Computed values

| Compound | Space group | System | Theory | Remark | Formation energy [eV] |
|---|---|---|---|---|---|
| Sn3Cu8Sc | P3m1 | V_Cu (q = 0) (site 4 of 4), 36-atom supercell, referenced to the pure elements | PET-OMat-S (machine-learned potential) | - | 0.70 |
| GaInN2 | Cc | V_In (q = 0) (site 1 of 2), 32-atom supercell, referenced to the pure elements | SevenNet-l3i5+D3(BJ) (machine-learned potential) | - | 6.24 |
| Zr3W3N4 | C2 | neutral N vacancy (site 1 of 2), 30-atom cell, from the pure elements | DFT (LDA) | doubtful: it includes the strain energy of another functional's geometry | 3.54 |
| ZnCd3S4 | Amm2 | Zn_Cd (q = 0) (site 1 of 2), 32-atom supercell, referenced to the pure elements | DFT-PBEsol | - | -0.28 |
| MgWPt2 | P4/mmm | neutral Mg vacancy, 32-atom cell, from the pure elements | rVV10 | doubtful: it includes the strain energy of another functional's geometry | 1.32 |
| Ba2GeNAs | P2_1/m | V_Ba (q = 0) (3-fold site), 40-atom supercell, referenced to the pure elements | PET-OMAD-S (machine-learned potential) | - | 3.42 |
| InNaK2I4 | P2/m | I_In (q = 0), 32-atom supercell, referenced to the pure elements | r2SCAN+D3(BJ)-ATM | - | 1.16 |
| CoNbTe2 | P3m1 | V_Nb (q = 0), 36-atom supercell, referenced to the pure elements | vdW-DF2 | doubtful: it includes the strain energy of another functional's geometry | 1.89 |
| ZnCuLa2Si2 | P-6m2 | V_Si (q = 0) (next to 3 Zn), 24-atom supercell, referenced to the pure elements | MACE-MPA-0 (machine-learned potential) | - | 2.36 |
| Bi4Sb2Se3Te6 | P3m1 | Bi_Sb (q = 0) (next to 3 Se and 3 Te), 60-atom supercell, referenced to the pure elements | rVV10 | - | -0.33 |
| Cr5Mo4 | I4/mmm | V_Cr (q = 0) (14-fold site), 27-atom simulation cell, Mo-rich chemical potentials | PET-MAD-S 1.6 (machine-learned potential) | - | 2.62 |
| K2MgCoH6 | P-3 | neutral H interstitial, 30-atom cell, from the pure elements | DFT (r2SCAN) | - | -0.38 |
| AgRh4La2As3 | P-4m2 | V_Rh (q = 0) (site 1 of 3), 30-atom supercell, referenced to the pure elements | MACE-MPA-0 (machine-learned potential) | - | 1.39 |
| SnZn8Mg3 | P3m1 | V_Zn (q = 0) (site 2 of 4), 36-atom supercell, referenced to the pure elements | DFT (r2SCAN) | - | 0.23 |
| Co4Zr3Hf | Pmmm | V_Hf (q = 0), 32-atom supercell, referenced to the pure elements | PET-OMat-S (machine-learned potential) | - | 1.85 |
| Ir7Ru | Fm-3m | Ru_Ir (q = 0) (next to 12 Ir), 32-atom simulation cell, Ir-rich chemical potentials | PET-OMat-S (machine-learned potential) | - | -0.04 |
| Ba2CdSb2 | Cmc21 | neutral Ba vacancy (7-fold site), 30-atom cell, from the pure elements | DFT-PBEsol | - | 3.95 |
| In4N2PAs | P-42m | V_In (q = 0), 32-atom supercell, referenced to the pure elements | OFR2 | doubtful: it includes the strain energy of another functional's geometry | 3.09 |
| YbK2CsP2O8 | P-3m1 | V_K (q = 0), 28-atom supercell, referenced to the pure elements | MACE-MPA-0 (machine-learned potential) | doubtful: the result may have an error that comes from the set-up or the analysis | 4.35 |
| SnTiHf2S8 | P3m1 | Ti_Hf (q = 0) (site 1 of 2), 36-atom supercell, referenced to the pure elements | r2SCAN+D3(BJ) | - | 1.03 |
| Sr3Ir4Sn4 | I-42m | neutral Sn vacancy, 33-atom cell, from the pure elements | MACE-MPA-0 (machine-learned potential) | - | 2.35 |
| In3Al3As4Sb2 | Cm | neutral O interstitial, 36-atom cell, from the pure elements | hybrid DFT (HSE06) | doubtful: it includes the strain energy of another functional's geometry | -1.74 |
| In2Zr8C3N3 | P-3m1 | Zr_In (q = 0), 48-atom supercell, referenced to the pure elements | hybrid DFT (HSE06) | doubtful: it includes the strain energy of another functional's geometry | 1.71 |
| FeNb2B2 | P4/mbm | V_B (q = 0), 30-atom supercell, referenced to the pure elements | SCAN+rVV10 | doubtful: it includes the strain energy of another functional's geometry | 2.94 |
| Al7InPAs7 | Cm | V_As (q = 0) (site 4 of 5), 32-atom supercell, referenced to the pure elements | DFT (LDA) | doubtful: it includes the strain energy of another functional's geometry | 4.06 |
| Ga2ZnSc3 | P4/mmm | V_Ga (q = 0), 24-atom supercell, referenced to the pure elements | MS-B86bl | doubtful: it includes the strain energy of another functional's geometry | 1.54 |
| In2Ga4Te5Se | - | neutral Se-on-Te antisite (site 5 of 5) in a sheet, 36-atom cell, from the pure elements | DFT-PBEsol | - | -0.41 |
| RbSnCl2I | P-1 | neutral Rb interstitial, 30-atom cell, from the pure elements | hybrid DFT (HSE06) | - | -0.59 |
| cubic CsCdCl3 | Pm-3m | neutral Cd vacancy, 40-atom cell, from the pure elements | DFT (LDA) | doubtful: it includes the strain energy of another functional's geometry | 4.51 |
| HfTiCN | P4/mmm | V_Ti (q = 0), 32-atom supercell, referenced to the pure elements | DFT (r2SCAN) | doubtful: the cell's symmetry or starting geometry may have kept it from a lower structure | 5.45 |
| W3Ti2Hf3C4 | P3m1 | Ti_Hf (q = 0) (site 3 of 3), 48-atom supercell, referenced to the pure elements | MACE-MPA-0 (machine-learned potential) | - | 0.22 |
| Zr3HfCN3 | P4mm | V_Zr (q = 0) (next to 4 C and 2 N), 32-atom supercell, referenced to the pure elements | DFT-PBEsol | - | 6.02 |